## cadmium hafnate [#63]
DFT-PBE results
formation energy: -2.4 eV/atom

## TiCuBe₂ [#166]
DFT-r2SCAN results
highest magnetic moment on any atom: 0.80 Bohr magnetons
magnetic polarization J: 0.24 T
absolute value of the spin polarization at EF: 10 %
E(lowest non-FM order) − E(FM): 71.8 meV per magnetic atom

## K₄BaBi₂ [#25]
DFT-r2SCAN results
theoretical smallest direct band-gap energy Eg,dir: 0.80 eV

## ZrVGe [#139]
DFT-r2SCAN results
formation energy: -0.8 eV/atom

## CaHf₂N₃ [#194]
DFT-PBEsol results
density: 9.78 g/cc
DOS at the Fermi level: 0.25 per eV per atom

## Ba₂Ca(BO₃)₂ [#12]
DFT-r2SCAN results
static relative permittivity: 12

## RbCl₃ [#205]
G0W0 with spin-orbit coupling results
theoretical bandgap energy: 5.8 eV

## Nb₄O₉I₂ [#44]
r2SCAN+rVV10 results
theoretical bandgap energy: 1.1 eV